LDA gives LaSeO3F (P21/m) an atomic volume of 18.4 Å^3/atom.